Calculated properties

1. Ta4InTe4Se4 [F-43m]: r2SCAN meta-GGA average volume per atom 26.4 Å3/atom
2. B2 CdAg: PET-OMat-S (machine-learned potential) (remark: without LO-TO splitting) maximum zone-center phonon frequency (no LO-TO splitting) 122 cm⁻¹
3. Fe2Co4TlGa [R-3m]: GGA-PBE heat of formation 0.08 eV atom⁻¹
4. Mg3Cu2O4Cl2 [I4/mmm], under an applied pressure of 6 GPa: revTPSS DOS near E_F (about ±0.4 eV) 0.143 states/eV per atom
5. GeSi3O8 [Immm], under an applied pressure of 8 GPa: PBEsol+D3 calculated E_g^dir 3.969 eV
6. defect chalcopyrite ZnGa2S4 [I-4]: DFT-LDA calculated E_g^dir 2.232 eV
7. YZrTaV [Pmm2]: GGA-PBE average volume per atom 21.1 Å3/atom
8. CaSiO3 [Pnma]: GGA-PBE calculated E_g^dir 4.551 eV
9. pyrophanite (MnTiO3) [R-3]: HSE06 hybrid DFT calculated E_g^dir 3.420 eV, highest spin magnetic moment among all atomic sites 4.533 Bohr magnetons; vs experiment: ordered moment 4.55 μB (trigonal, for Mn, 4.2 K)
10. Li3Cu5O4 [C2], with the lattice vectors of In3Cu5O4: PBEsol+U+D3(BJ) (remark: doubtful: a control may not isolate what it is meant to, or may not be quite as described) m_h* (harmonic average over directions) 2.293 m₀
11. GaAlSb2 [P-4m2], at 1 GPa: GGA-PBE (remark: without LO-TO splitting) maximum zone-center phonon frequency (no LO-TO splitting) 322 cm⁻¹
12. GeSb2Se4, sheet, -1% uniaxial strain in its plane, at right angles to a shortest lattice vector: r2SCAN meta-GGA (remark: doubtful) valence band maximum below the vacuum level 4.93 eV
13. InSbSe3, two-dimensional crystal: GGA-PBEsol mean NN distance 2.751 Å, height difference Δz between the highest and lowest atoms 6.525 Å, a 3.980 Å, average distance from the In site to its 6 nearest neighbors 2.785 Å
14. VWO5 [Amm2], with the lattice vectors of IrWO5: PBE+rVV10L total magnetic moment per atom 0.13 Bohr magnetons per atom
15. wurtzite BP [P63mc], +0.5% biaxial strain in the (0001) plane: RPBE m_h* (harmonic average over directions) 0.361 m₀
16. PtAg3 [Pm-3m]: PET-OMat-S (machine-learned potential) heat of formation -0.01 eV atom⁻¹
17. MnGe3Te4 [Cmmm]: GGA-PBE (remark: doubtful) DOS near E_F (about ±0.2 eV) 0.047 states/eV per atom, spin polarization near the Fermi level 54.13 %
18. Li4Ru3NiO8 [R-3m]: DFT-LDA total magnetic moment per atom 0.34 Bohr magnetons per atom
19. PdNi [P-3m1]: PET-OMat-S (machine-learned potential) (remark: without LO-TO splitting) maximum zone-center phonon frequency (no LO-TO splitting) 266 cm⁻¹
20. Ge5C3 [P3m1]: RPBE DOS near E_F (about ±0.2 eV) 0.265 states/eV per atom
21. MnPdGe [P-62m], spin-polarized, FM: WC calculated E_gap 0.00 eV
22. hexagonal Li3P [P63/mmc], +2% biaxial strain in the (0001) plane: GGA-PBEsol calculated E_g^dir 2.053 eV
23. LiAuReCl6 [R3]: DFT-LDA highest spin magnetic moment among all atomic sites 0.002 Bohr magnetons
24. CdZnO2 [R3m], +2% biaxial strain in the (0001) plane: GGA-PBE average volume per atom 14.9 Å3/atom